First-principles data

According to r2SCAN+rVV10 + harmonic transition-state theory, a regular Al-Sn bond near the interface of amorphous Al2O3 on SnO(001) (0.7 Å into the SnO from interface 1, total charge 0, reaction: Al-Sn + H2 → Al-H + H-Sn) (remark: one path at one site in one model; the reactants have a lower arrangement; only H's modes are counted; no tunnelling; not checked against measurements) has a forward H/D kinetic isotope effect at 125 °C of 3.1 and a forward H/D kinetic isotope effect at 400 °C of 2.4.
At the r2SCAN + harmonic transition-state theory level, non-defect O atom near the interface of a-InGaZn₄O₇ with an a-HfO₂ overlayer (1.8 Å into the amorphous HfO2 from interface 2, total charge +1, reaction: O-H → H on another O, sought towards the channel's middle) (remark: one path at one site in one model; only H's modes are counted; no tunnelling; not checked against measurements) shows a forward H/D kinetic isotope effect at 125 °C of 3.8 and a forward H/D kinetic isotope effect at 400 °C of 2.4.
At the r2SCAN + harmonic transition-state theory level, a Ge dangling bond (back-bonds to two Ge and one Si) near the interface of SiO₂ on strain-relaxed Si₀.₂₅Ge₀.₇₅(001) (0.5 Å into the Si0.25Ge0.75 from interface 2, total charge +1, reaction: Ge-H + H in a bond of the channel → bare Ge + H2) (remark: one path at one site in one model; only H's modes are counted; no tunnelling; the same calculation in HSE06 missed its lab check) shows a forward H/D kinetic isotope effect at 125 °C of 2.6, a forward H/D kinetic isotope effect at 400 °C of 1.9, a reverse H/D kinetic isotope effect at 125 °C of 3.7 and a reverse H/D kinetic isotope effect at 400 °C of 2.6.
At the r2SCAN + harmonic transition-state theory level, an O vacancy near the interface of HfO2/SiO2 on Si(001) (model 2) (0.8 Å into the amorphous SiO2 from interface 1, the upper (001) face of Si against SiO2, total charge 0, reaction: Si-Si + H2O → Si-OH + H-Si) (remark: one path at one site in one model; only H's modes are counted, with one too many at the saddle; no tunnelling; not checked against measurements) shows a forward H/D kinetic isotope effect at 125 °C of 1.6, a forward H/D kinetic isotope effect at 400 °C of 1.3, a reverse H/D kinetic isotope effect at 125 °C of 0.7 and a reverse H/D kinetic isotope effect at 400 °C of 0.8.
At the r2SCAN + harmonic transition-state theory level, Si dangling-bond defect of the Si_2O≡Si type near the interface of Al₂O₃ on Si(001) (0.6 Å into the Si from interface 1, the upper (001) face of Si against Al2O3, total charge 0, reaction: Si-H → H in one of that atom's back bonds) (remark: one path at one site in one model; only H's modes are counted, with one too many at the saddle; no tunnelling; the same calculation in HSE06 missed its lab check) shows a forward H/D kinetic isotope effect at 125 °C of 1.4 and a forward H/D kinetic isotope effect at 400 °C of 1.2.
At the r2SCAN + harmonic transition-state theory level, regular Si-Si bonding site near the interface of Si(001) with Si₄O₅N₂ (1.0 Å into the Si from interface 1, total charge 0, reaction: among the atoms of Si-Si + HCl, a step that breaks Si-Si and Cl-H and forms Si-H, Si-Cl and Si-H) (remark: one path at one site in one model; a more direct path may be much lower; only H's modes are counted; no tunnelling; not checked against measurements) shows a forward H/D kinetic isotope effect at 125 °C of 2.4, a forward H/D kinetic isotope effect at 400 °C of 1.8, a reverse H/D kinetic isotope effect at 125 °C of 2.0 and a reverse H/D kinetic isotope effect at 400 °C of 1.6.
According to r2SCAN + harmonic transition-state theory, regular Si-Si bonding site near the interface of Si(001) with SiO₂ (0.2 Å into the amorphous SiO2 from interface 2, total charge 0, reaction: Si-Si + H2O → Si-OH + H-Si) (remark: one path at one site in one model; the bonds that change differ from those named; an end point may not be fully relaxed; only H's modes are counted; no tunnelling; not checked against measurements) has a forward H/D kinetic isotope effect at 125 °C of 5.3, a forward H/D kinetic isotope effect at 400 °C of 2.8, a reverse H/D kinetic isotope effect at 125 °C of 2.7 and a reverse H/D kinetic isotope effect at 400 °C of 1.9.
At the r2SCAN + harmonic transition-state theory level, a regular Si-N bond near the interface of nitrided SiO2 on 4H-SiC(11-20) (0.8 Å into the 4H-SiC from interface 1, total charge 0, reaction: among the atoms of Si-N + H2O, a step that breaks Si-O and O-H and forms Si-O, Si-O and N-H) (remark: one path at one site in one model; a more direct path may be much lower; only H's modes are counted; no tunnelling; not checked against measurements) shows a forward H/D kinetic isotope effect at 125 °C of 3.5, a forward H/D kinetic isotope effect at 400 °C of 2.3, a reverse H/D kinetic isotope effect at 125 °C of 3.1 and a reverse H/D kinetic isotope effect at 400 °C of 2.1.
According to r2SCAN + harmonic transition-state theory, O vacancy in the vicinity of the a-InGa₃Zn₂O₈/a-Al₂O₃ interface (4.9 Å into the amorphous InGa3Zn2O8 from interface 1, total charge +2, reaction: H in the O vacancy + H on a nearby anion → the vacancy + H2) (remark: one path at one site in one model; only H's modes are counted; no tunnelling; not checked against measurements) has a forward H/D kinetic isotope effect at 125 °C of 2.1 and a forward H/D kinetic isotope effect at 400 °C of 1.6.
At the r2SCAN + harmonic transition-state theory level, regular In-O bond near the a-HfO₂/a-In₃GaZn₂O₈ interface (2.3 Å into the amorphous In3GaZn2O8 from interface 1, total charge 0, reaction: among the atoms of In-O + HF, a step that breaks O-H and forms O-H) (remark: one path at one site in one model; a more direct path may be much lower; only H's modes are counted; no tunnelling; not checked against measurements) shows a forward H/D kinetic isotope effect at 125 °C of 1.6, a forward H/D kinetic isotope effect at 400 °C of 1.4, a reverse H/D kinetic isotope effect at 125 °C of 1.9 and a reverse H/D kinetic isotope effect at 400 °C of 1.6.
At the r2SCAN + harmonic transition-state theory level, O vacancy in the vicinity of the a-InGa₃Zn₂O₈/a-HfO₂ interface (2.5 Å into the amorphous InGa3Zn2O8 from interface 1, total charge +2, reaction: H in the O vacancy + H on a nearby anion → the vacancy + H2) (remark: one path at one site in one model; only H's modes are counted; no tunnelling; not checked against measurements) shows a forward H/D kinetic isotope effect at 125 °C of 3.1, a forward H/D kinetic isotope effect at 400 °C of 2.2, a reverse H/D kinetic isotope effect at 125 °C of 2.0 and a reverse H/D kinetic isotope effect at 400 °C of 1.9.
According to r2SCAN + harmonic transition-state theory, Ge dangling-bond defect of the Ge_2O≡Ge type near the interface of SiO₂ on Ge(001) (0.6 Å into the Ge from interface 1, total charge +1, reaction: Ge-H + H in a bond of the channel → bare Ge + H2) (remark: one path at one site in one model; an end point may not be fully relaxed; only H's modes are counted, with one too many at the saddle; no tunnelling; not checked against measurements) has a forward H/D kinetic isotope effect at 125 °C of 2.0 and a forward H/D kinetic isotope effect at 400 °C of 1.4.
At the r2SCAN + harmonic transition-state theory level, an O vacancy near the interface of amorphous Al2O3 on amorphous InGaZnO4 (2.0 Å into the amorphous Al2O3 from interface 2, total charge +1, reaction: H in the O vacancy → the vacancy + H on a nearby anion) (remark: one path at one site in one model; an end point may not be fully relaxed; only H's modes are counted; no tunnelling; not checked against measurements) shows a forward H/D kinetic isotope effect at 125 °C of 1.5, a forward H/D kinetic isotope effect at 400 °C of 1.4, a reverse H/D kinetic isotope effect at 125 °C of 3.8 and a reverse H/D kinetic isotope effect at 400 °C of 2.3.
At the r2SCAN + harmonic transition-state theory level, an O vacancy near the interface of monoclinic HfO2(001) on amorphous SiO2 (2.2 Å into the amorphous SiO2 from interface 1, total charge 0, reaction: among the atoms of Si-Si + HF, a step that breaks Hf-F, O-Si, Si-F, Si-O and Si-H and forms Si-H and Si-F) (remark: one path at one site in one model; a more direct path may be much lower; only H's modes are counted, with one too many at the saddle; no tunnelling; not checked against measurements) shows a forward H/D kinetic isotope effect at 125 °C of 1.1, a forward H/D kinetic isotope effect at 400 °C of 1.1, a reverse H/D kinetic isotope effect at 125 °C of 1.1 and a reverse H/D kinetic isotope effect at 400 °C of 1.1.
According to r2SCAN + harmonic transition-state theory, an O vacancy near the interface of Al2O3 on cation-terminated In0.5Ga0.5As(001) (1.0 Å into the amorphous Al2O3 from interface 1, the upper cation-terminated (001) face of In0.5Ga0.5As against Al2O3, total charge +1, reaction: H in the O vacancy → the vacancy + H on a nearby anion) (remark: one path at one site in one model; only H's modes are counted; no tunnelling; not checked against measurements) has a forward H/D kinetic isotope effect at 125 °C of 2.0, a forward H/D kinetic isotope effect at 400 °C of 1.6, a reverse H/D kinetic isotope effect at 125 °C of 3.9 and a reverse H/D kinetic isotope effect at 400 °C of 2.4.
At the r2SCAN + harmonic transition-state theory level, an O dangling bond (backed by one Ge) near the interface of GeO2 on Ge(001) (5.0 Å into the amorphous GeO2 from interface 2, total charge 0, reaction: O-H → bare O + H on a nearby anion) (remark: one path at one site in one model; only H's modes are counted; no tunnelling; not checked against measurements) shows a forward H/D kinetic isotope effect at 125 °C of 3.3, a forward H/D kinetic isotope effect at 400 °C of 2.3, a reverse H/D kinetic isotope effect at 125 °C of 3.3 and a reverse H/D kinetic isotope effect at 400 °C of 2.2.